Calculated properties

At the DD-RSH-CAM level, an interstitial gold atom in tetragonal PbTiO$_3$ (space group P4mm) (remark: this charge state isn't settled) shows an Au–O nearest-neighbour bond length for charge +3 of 1.96 angstrom and an Au–O nearest-neighbour bond length for charge +1 of 2.09 angstrom.
According to r2SCAN, a gold-for-titanium substitution in tetragonal BaTiO$_3$ (space group P4mm) (remark: the perfect host is probably unstable at 0 K) has an Au–O nearest-neighbour bond length for charge -3 of 2.20 angstrom and a distance of the Au atom from the lattice site, charge -3 of 0.09 angstrom.
According to HSE06, a gold-for-bismuth substitution in Aurivillius-phase SrBi$_2$Ta$_2$O$_9$ (space group Cmc2$_1$) has an Au–O nearest-neighbour bond length for charge 0 of 1.97 angstrom, a distance of the Au atom from the lattice site, charge 0 of 1.08 angstrom, an Au–O nearest-neighbour bond length for charge -2 of 2.37 angstrom and a distance of the Au atom from the lattice site, charge -2 of 0.19 angstrom.
According to r2SCAN, a gold-for-germanium substitution in α-quartz GeO$_2$ has an Au–O nearest-neighbour bond length for charge +4 of 1.90 angstrom, a distance of the Au atom from the lattice site, charge +4 of 1.79 angstrom, an Au–O nearest-neighbour bond length for charge +3 of 1.90 angstrom, a distance of the Au atom from the lattice site, charge +3 of 1.45 angstrom, an Au–O nearest-neighbour bond length for charge 0 of 1.97 angstrom and a distance of the Au atom from the lattice site, charge 0 of 0.21 angstrom.
According to DD-RSH-CAM, interstitial Au in ferroelectric LiTaO3 (space group R3c) (remark: the guest may have taken a host atom's site) has an Au–O nearest-neighbour bond length for charge +5 of 1.96 angstrom, an Au–O nearest-neighbour bond length for charge +4 of 1.99 angstrom, an Au–O nearest-neighbour bond length for charge +3 of 2.16 angstrom, an Au–O nearest-neighbour bond length for charge +1 of 2.18 angstrom and an Au–O nearest-neighbour bond length for charge 0 of 2.19 angstrom.
At the DD-RSH-CAM level, Au on Al's site in YAG (Y3Al5O12) (space group Ia-3d) (on the 24d site with 4 O neighbours at a mean 1.77 Å) (remark: this charge state isn't settled) shows an Au–O nearest-neighbour bond length for charge +4 of 1.91 angstrom, a distance of the Au atom from the lattice site, charge +4 of 1.14 angstrom, an Au–O nearest-neighbour bond length for charge +1 of 1.89 angstrom, a distance of the Au atom from the lattice site, charge +1 of 0.79 angstrom, an Au–O nearest-neighbour bond length for charge 0 of 1.89 angstrom and a distance of the Au atom from the lattice site, charge 0 of 0.77 angstrom.